DFT results

crystal  functional  remark  result
one adsorbed V atom at a close-packed step edge of V(110)  transition-state theory on r2SCAN+rVV10 with PBEsol's prefactor  this method missed its lab check on barriers; the program warned about an electronic state; functionals disagree on its spin  per-path rate constant for hopping along the foot of the step at 25 °C 1.1e+09 s⁻¹; per-path rate constant for hopping along the foot of the step at 100 °C 5.4e+09 s⁻¹; per-path rate constant for hopping along the foot of the step at 250 °C 3.3e+10 s⁻¹; per-path rate constant for hopping along the foot of the step at 400 °C 9.2e+10 s⁻¹
single In adatom at a close-packed step of fcc Co(100)  transition-state theory on r2SCAN+rVV10 with RPBE's prefactor  this method missed its lab check on barriers; only a scale, as the barrier is under 3 kT  per-path rate constant for hopping along the foot of the step at 400 °C 7.6e+10 s⁻¹
single Zn adatom at a close-packed step of Cu(100)  transition-state theory on RPBE with r2SCAN+rVV10's prefactor  the same calculation in r2SCAN+rVV10 missed its lab check on barriers  per-path rate constant for hopping along the foot of the step at 25 °C 5.5e+08 s⁻¹; per-path rate constant for hopping along the foot of the step at 100 °C 3.2e+09 s⁻¹; per-path rate constant for hopping along the foot of the step at 250 °C 2.4e+10 s⁻¹; per-path rate constant for hopping along the foot of the step at 400 °C 7.3e+10 s⁻¹
a single Mg adatom at an A step (with a square microfacet) of Rh(111)  transition-state theory on RPBE with PBEsol's prefactor  the same calculation in r2SCAN+rVV10 missed its lab check on barriers  per-path rate constant for hopping along the foot of the step at 25 °C 5.4e+07 s⁻¹; per-path rate constant for hopping along the foot of the step at 100 °C 5.3e+08 s⁻¹; per-path rate constant for hopping along the foot of the step at 250 °C 7.2e+09 s⁻¹; per-path rate constant for hopping along the foot of the step at 400 °C 3e+10 s⁻¹
single Bi adatom at a close-packed step of Al(100)  transition-state theory on RPBE with r2SCAN+rVV10's prefactor  the same calculation in r2SCAN+rVV10 missed its lab check on barriers  per-path rate constant for hopping along the foot of the step at 25 °C 4.5e+06 s⁻¹; per-path rate constant for hopping along the foot of the step at 100 °C 5.9e+07 s⁻¹; per-path rate constant for hopping along the foot of the step at 250 °C 1.1e+09 s⁻¹; per-path rate constant for hopping along the foot of the step at 400 °C 5.7e+09 s⁻¹
single In adatom at a close-packed step of Ir(100)  transition-state theory on PBEsol with r2SCAN+rVV10's prefactor  the same calculation in r2SCAN+rVV10 missed its lab check on barriers  per-path rate constant for hopping along the foot of the step at 25 °C 83000 s⁻¹; per-path rate constant for hopping along the foot of the step at 100 °C 2.7e+06 s⁻¹; per-path rate constant for hopping along the foot of the step at 250 °C 1.4e+08 s⁻¹; per-path rate constant for hopping along the foot of the step at 400 °C 1.3e+09 s⁻¹